stepped Si(001)-2x1:H surface, SB steps, no rebonding at the edge, reaction Cl(g) + H* → HCl(g) (abstraction by a radical) at a surface Si atom at a step's edge, 4.73 nm² cell by RPBE//r²SCAN+rVV10 (remark: not checked against measurements; an electron probably moves on adsorption; other bonds change too; the surface has already gained unpaired spins) → adsorption energy before reaction (negative if bound) -1.48 eV
gas-phase ion-pair formation e⁻ + GeMe(CF3) → GeMe⁺ + CF3⁻ + e⁻ by B2GP-PLYP-D3(BJ)//ωB97X-D3(BJ) (remark: not checked against measurements) → thermochemical threshold energy at 0 K 8.06 eV